Calculations on the band of the O-H stretch of weakly hydrogen-bonded OH bonded to Si (one mode per cell) at the reacting site before the step O-H* + SiMe3(NMe2) → O-SiMe3* + HNMe2 on α-quartz SiO2(10-10) with 7.6 vicinal SiOH/nm² (1.3 nm² cell) with HSE06-D3(BJ) yield a mean length of the bonds involved in the stretch of 0.967 Å.